First-principles data

r2SCAN+rVV10 predicts that the reaction PH3(g) + Cl* → PH2* + HCl(g) (exchange with a surface group; the two bonds swap partners) at a surface Ge atom on Ge(111) surface with Cl termination (1.25 nm² cell) has a length of the new P-Ge bond in the product of 2.33 Å.